orthorhombic AgIn$_{5}$Ga$_{2}$ (space group Cmcm)
functional: r²SCAN
CIELAB lightness L*: 95
a*: 0.00
b* (CIELAB color): 0.00
metric chroma C*$_{ab}$: 0.00

monoclinic Fe$_{3}$Al$_{8}$ (space group C2/c)
functional: r²SCAN
Bader volume averaged over Fe sites: 26.4 Å3
Bader volume averaged over Al sites: 8.7 Å3

monoclinic Cu$_{2}$AgAu$_{2}$Al$_{2}$ (space group C2/m)
functional: r²SCAN
V$_{zz}$(Al): -0.40 ×10²¹ V/m²
η$_{Q}$(Al): 0.21
magnitude of e²qQ/h at the Al site: 1.43 MHz
frequency of the uppermost Al NQR line: 0.426 MHz

tetragonal ScPd$_{2}$Cu (space group P4/mmm)
functional: r²SCAN
remark: metallic, and in good metals electrons carry most of the heat
electronic heat conductivity λ$_{e}$ at 300 K by the Wiedemann–Franz–Lorenz law: 43 W m⁻¹ K⁻¹
bulk-to-shear modulus ratio: 2.65
longitudinal sound velocity v$_{L}$: 5.04 km/s
transverse acoustic velocity: 2.52 km/s
average sound speed v$_{avg}$: 2.83 km/s
Debye temperature: 342 K
amorphous limit of the lattice thermal conductivity: 0.93 W m⁻¹ K⁻¹

BaFe2Si2 (space group I4/mmm)
functional: r²SCAN
volume per atom: 20 Å³/atom

monoclinic KZnSbSe$_{3}$ (space group P2$_{1}$/m)
functional: r²SCAN+rVV10
Bader volume averaged over K sites: 21.4 Å3
Bader volume averaged over Zn sites: 14.2 Å3
Bader volume averaged over Sb sites: 23.1 Å3
Bader volume averaged over Se sites: 35.6 Å3

Ti2V2C3 (space group C2/m)
functional: r²SCAN
Bader volume averaged over Ti sites: 9.0 Å3
Bader volume averaged over V sites: 10.3 Å3
Bader volume averaged over C sites: 12.3 Å3

hexagonal Cs$_{3}$AuPo (space group P6$_{3}$/m)
functional: r²SCAN+rVV10
R at λ = 450 nm: 18 %
R at λ = 550 nm: 15 %
R at λ = 633 nm: 12 %
R at λ = 650 nm: 11 %

rhombohedral K$_{4}$NaF$_{6}$ (space group R$\bar{3}$c)
functional: r²SCAN
resistivity–mean free path product along the worst axis: 169 ×10⁻¹⁶ Ω m²
charge-current spin polarization P$_{j}$: -100 %

tetragonal Ag$_{2}$CuSiS$_{4}$ (space group I$\bar{4}$)
functional: r²SCAN
heat of formation: -0.4 eV/atom

HfTi3C2Sb2 (space group P3m1)
functional: r²SCAN
resistivity–mean free path product along the worst axis: 20.5 ×10⁻¹⁶ Ω m²

Ca2AuGa3 (space group Pmm2)
functional: r²SCAN
44 component of the elastic stiffness tensor in Voigt notation: 55.6 GPa
55 component of the elastic stiffness tensor in Voigt notation: 35.2 GPa
66 component of the elastic stiffness tensor in Voigt notation: 39.1 GPa

tetragonal TmCuSb$_{2}$ (space group P4/nmm)
functional: r²SCAN
DOS at E$_{F}$ with SOC: 0.31 per eV per atom

Ba3IrO6 (space group Fm-3m)
functional: r²SCAN
avg. Bader charge (Ba): 1.58 e
avg. Bader charge (Ir): 2.33 e
avg. Bader charge (O): -1.18 e

tetragonal Y$_{3}$ZnGa$_{12}$ (space group P4/mmm)
functional: r²SCAN
resistivity–mean free path product along the worst axis: 23.6 ×10⁻¹⁶ Ω m²

Li2CaZrSe4 (space group P2/m)
functional: r²SCAN
m$_{e}$* along b: 0.26 m_e
electron effective mass along [101]: 0.73 m_e
effective mass m$_{n}$* for electrons 3° away from [10$\bar{1}$]: 4.6 m_e

monoclinic Tl$_{2}$Ag$_{2}$PuSe$_{4}$ (space group C2/m)
functional: r²SCAN+rVV10
bulk modulus B: 42 GPa

tetragonal CrNi$_{9}$Ga$_{2}$ (space group P4/mmm)
functional: r²SCAN
remark: metallic, and in good metals electrons carry most of the heat
bulk-to-shear modulus ratio: 2.13
longitudinal sound velocity v$_{L}$: 6.03 km/s
transverse acoustic velocity: 3.24 km/s
average sound speed v$_{avg}$: 3.62 km/s
Debye temperature: 485 K
amorphous limit of the lattice thermal conductivity: 1.4 W m⁻¹ K⁻¹

tetragonal WPd$_{3}$Pt$_{4}$ (space group I4/mmm)
functional: r²SCAN
V$_{zz}$(W): -8.01 ×10²¹ V/m²
η$_{Q}$(W): 0.00

monoclinic Ag$_{3}$MnCl$_{8}$ (space group C2/m)
functional: HSE06
theoretical bandgap energy: 0.6 eV

CaMnCoSi2 (space group I-4m2)
functional: r²SCAN
CIELAB lightness L*: 75
a*: -2
b* (CIELAB color): 5
metric chroma C*$_{ab}$: 5

SrFe2Al10 (space group Cmcm)
functional: r²SCAN
Sr 4d contribution to N(E$_{F}$) in states per eV per Sr atom: 0.20
Fe 3d contribution to N(E$_{F}$) in states per eV per Fe atom: 0.82
Al 3p contribution to N(E$_{F}$) in states per eV per Al atom: 0.15

Gd2(C2O4)(HPO3)2·4H2O (space group P-1)
functional: r²SCAN
44 component of the elastic stiffness tensor in Voigt notation: 18.2 GPa
55 component of the elastic stiffness tensor in Voigt notation: 16.0 GPa
66 component of the elastic stiffness tensor in Voigt notation: 26.0 GPa
14 component of the elastic stiffness tensor in Voigt notation: -0.7 GPa
15 component of the elastic stiffness tensor in Voigt notation: 6.4 GPa
16 component of the elastic stiffness tensor in Voigt notation: -8.6 GPa

cubic ScIr$_{2}$Ga (space group Fm$\bar{3}$m)
functional: r²SCAN
density of states at the Fermi energy: 0.084 per eV per atom